{"compound": "hydroxylated α-Al2O3(0001), with 15.3 bridging OH per nm²", "system": "reaction O-H* + O-WF5* → (O)2WF4* + HF (later ligand exchange; following O-H* + WF6 → O-WF5* + HF; the grafted W is bonded to one O of the surface), 1.37 nm² cell", "method": "r²SCAN+rVV10", "remark": "not checked against measurements", "ΔE to the non-interacting products (reaction energy) [eV]": 0.42, "reaction energy to the adsorbed products, before desorption [eV]": -0.36, "energy needed to release the adsorbed product into the gas phase [eV]": 0.78}
{"compound": "hydroxylated m-ZrO2(-111) surface (4.5 bridging OH/nm²)", "system": "reaction O-H* + Ru(EtCp)2 → O-Ru(EtCp)* + EtCpH (Ru(EtCp)2 = bis(ethylcyclopentadienyl)ruthenium), 1.33 nm² cell", "method": "optB88-vdW//r²SCAN+rVV10", "remark": "not checked against measurements", "ΔE_r for forming the adsorbed products from the non-interacting reactants [eV]": -0.01, "reaction energy including product desorption, relative to the separated reactants [eV]": 1.67, "ΔE_r for non-interacting reactants going to non-interacting products, with the surface annealed [eV]": 1.08, "energy cost of desorbing the volatile by-product [eV]": 1.68}
{"compound": "the reaction MoF2* → MoF* + F* on Si-terminated Mo3Si(110)", "method": "r²SCAN+rVV10//rev-vdW-DF2", "remark": "this method puts whole depositions too far uphill", "ΔE_rxn (species adsorbed separately) [eV]": -0.52}
{"compound": "otherwise clean Si0.5Ge0.5(001)-2×1", "system": "reaction H* + H* → H2(g) (recombinative desorption) at the two atoms of one dimer (Si-H and Si-H), 2.46 nm² cell", "method": "r²SCAN+rVV10", "remark": "not checked against measurements; one random arrangement of the alloy", "ΔE to the non-interacting products (reaction energy) [eV]": 2.03, "reaction energy to the adsorbed products, before desorption [eV]": 1.98, "energy needed to release the adsorbed product into the gas phase [eV]": 0.05}
{"compound": "bare ruthenium(0001)", "system": "reaction [C6H17N2Si]* + RuCpEt(CO)2 → [C6H17N2Si]Ru(C5H5)Et(CO)* + CO (RuCpEt(CO)2 = dicarbonyl(cyclopentadienyl)(ethyl)ruthenium) at a full inhibitor layer of bis(dimethylamino)dimethylsilane (bound by SiMe2(NMe2)2 → SiC6H17N2* + ½ H2; 1.9 per nm²), 1.57 nm² cell", "method": "rev-vdW-DF2//r²SCAN+rVV10", "remark": "not checked against measurements", "ΔE_r for forming the adsorbed products from the non-interacting reactants [eV]": 1.43, "reaction energy including product desorption, relative to the separated reactants [eV]": 1.47}
{"compound": "surface reaction cyclo[CCCH2CHCCCH2CH](a) → CCH2CHCCCH2CHC(a) on the Ir(111) facet", "method": "rev-vdW-DF2", "remark": "not checked against measurements", "ΔE_rxn (species adsorbed separately) [eV]": -0.59}
{"compound": "reaction TaCp(CO)4* → TaCp(CO)3* + CO* on Al-terminated Al3Ta(110)", "method": "optB88-vdW//rev-vdW-DF2", "remark": "this method puts whole depositions too far uphill", "ΔE_rxn (species adsorbed separately) [eV]": -1.07}
{"compound": "amorphous SiO2 surface with an OH density of 4.1 nm⁻²", "system": "reaction O-H* + CoCp2 → O-Co(C5H5)* + CpH (CoCp2 = bis(cyclopentadienyl)cobalt), 1.45 nm² cell", "method": "optB88-vdW//r²SCAN+rVV10", "remark": "not checked against measurements; its electronic state is in doubt; one patch of a glass that a learned potential made; other bonds change too; the slab has a lower form", "reaction energy including product desorption, relative to the separated reactants [eV]": 0.67, "energy cost of desorbing the volatile by-product [eV]": 1.55}
{"compound": "elementary step Si2Cl6_ad → 2 SiCl3_ad on Si-terminated TaSi2(10-12)", "method": "RPBE//rev-vdW-DF2", "remark": "not checked against measurements", "ΔE_rxn (species adsorbed separately) [eV]": -0.76}
{"compound": "the reaction Mo(OH)F4* → MoOF4* + H* on Mo(110)", "method": "rev-vdW-DF2", "remark": "this method puts whole depositions too far uphill", "ΔE_rxn (species adsorbed separately) [eV]": -0.71}
{"compound": "dissociation of adsorbed SiClF3 into adsorbed SiF3 and Cl on the Ni/Si-terminated NiSi(111) surface", "method": "rev-vdW-DF2", "remark": "not checked against measurements", "ΔE_rxn (species adsorbed separately) [eV]": -1.31}
{"compound": "reaction AlI* → Al* + I* on Al/Ni-terminated NiAl(110) precovered with 10.7 O per nm²", "system": "0.94 nm² cell", "method": "rev-vdW-DF2", "remark": "this method puts whole depositions too far uphill; the surface itself rearranges", "ΔE_rxn (species adsorbed separately) [eV]": 0.84}
{"compound": "bare W(110)", "system": "reaction benzaldehyde → C7H5O* + H* (by C-H scission), 1.13 nm² cell", "method": "optB88-vdW//r²SCAN+rVV10", "remark": "not checked against measurements", "ΔE_rxn (separated reactants → adsorbed products, surface annealed) [eV]": -4.22}
{"compound": "fragmentation of surface-bound MoO2(NH3) into surface-bound MoO2 and NH3 on the (001) face of beta-Mo2N terminated by molybdenum and nitrogen", "method": "rev-vdW-DF2", "remark": "this method puts whole depositions too far uphill; the program warned about an electronic state", "ΔE_rxn (species adsorbed separately) [eV]": -0.14}
{"compound": "the reaction SiH2F* → SiHF* + H* on Si/Ti-terminated Ti5Si3(0001)", "method": "optB88-vdW//rev-vdW-DF2", "remark": "not checked against measurements; the program warned about an electronic state", "ΔE_rxn (species adsorbed separately) [eV]": -0.68}
{"compound": "the reaction SiH3OC(CH3)(CHC(CH3)(O))* → SiH2OC(CH3)(CHC(CH3)(O))* + H* on Ru/Si-terminated CsCl-type RuSi(110)", "method": "r²SCAN+rVV10//rev-vdW-DF2", "remark": "not checked against measurements; a lower, chelated state may have been missed", "ΔE_rxn (species adsorbed separately) [eV]": -0.12}
{"compound": "the reaction Ta(N(CH3)2)(NH3)* → Ta(N(CH3)2)(NH2)* + H* on N-terminated ε-TaN(10-11)", "method": "optB88-vdW//rev-vdW-DF2", "remark": "this method puts whole depositions too far uphill", "ΔE_rxn (species adsorbed separately) [eV]": -1.56}
{"compound": "amorphous Ta2O5 with 4.7 OH per nm²", "system": "reaction [C4H9S]* + Ru(EtCp)2 → EtCp* + [C4H9S]Ru(EtCp) (Ru(EtCp)2 = bis(ethylcyclopentadienyl)ruthenium) at a full inhibitor layer of butanethiol (bound by BuSH + OH* → C4H9S* + H2O; 3.1 per nm²), less one molecule per cell,, 1.27 nm² cell", "method": "ωB97M-V//r²SCAN+rVV10", "remark": "not checked against measurements; one patch of a glass that a learned potential made; the slab has a lower form", "reaction energy including product desorption, relative to the separated reactants [eV]": 1.46}
{"compound": "AlClI(ads) → AlCl(ads) + I(ads) on Al-terminated θ-phase CuAl2(001)", "method": "r²SCAN+rVV10//rev-vdW-DF2", "remark": "this method puts whole depositions too far uphill", "ΔE_rxn (species adsorbed separately) [eV]": 0.13}
{"compound": "dissociation of adsorbed Rh(CH2CHCHCH2) into adsorbed Rh(CH2CHCCH2) and H on Rh(211)", "method": "r²SCAN+rVV10//rev-vdW-DF2", "remark": "this method puts whole depositions too far uphill; the slab's lower magnetic state isn't used", "ΔE_rxn (species adsorbed separately) [eV]": 0.09}
{"compound": "reaction Ti(CH3CH(CH3)O)4* → Ti(CH3CH(CH3)O)3(CH3C(CH3)O)* + H* on Al-terminated γ-TiAl(110)", "method": "optB88-vdW//rev-vdW-DF2", "remark": "this method puts whole depositions too far uphill", "ΔE_rxn (species adsorbed separately) [eV]": 0.25}
{"compound": "the reaction Al(CH3)2* → Al(CH3)* + CH3* on Ni(111)", "method": "r²SCAN+rVV10//rev-vdW-DF2", "remark": "this method puts whole depositions too far uphill", "ΔE_rxn (species adsorbed separately) [eV]": -0.50}
{"compound": "dissociation of adsorbed NbCl5 into NbCl4* and Cl* on Si-terminated NbSi2(10-12)", "method": "RPBE//rev-vdW-DF2", "remark": "this method puts whole depositions too far uphill", "ΔE_rxn (species adsorbed separately) [eV]": -0.67}
{"compound": "Ta(110) with 3.3 Cl per nm² on its terrace", "system": "etch step *TaCl4 + *Cl → TaCl5(g) (the Ta is an adatom, and takes Cl from the terrace), 1.23 nm² cell", "method": "r²SCAN+rVV10", "remark": "not checked against measurements; its electronic state is in doubt", "energy change to the adsorbed product in its lowest-energy binding mode found [eV]": 0.94, "E_des of the product from its lowest-energy adsorbed state found [eV]": 4.99}